HfS3TeZr in P3m1, +1% isotropic strain within the (0001) plane
functional: rVV10
lowest zone-centre optic mode frequency (negative when imaginary): 18.42 1/cm

LaMnGa in P4/nmm
functional: SevenNet-0 (machine-learned potential)
remark: not the ground state
C44: 8.97 GPa
Poisson's ratio (Hill): 0.409
aggregate compressional wave velocity V_P: 2.948 km/s
aggregate shear-wave velocity V_S: 1.156 km/s
elastic-constant Debye temperature T_D: 137.9 K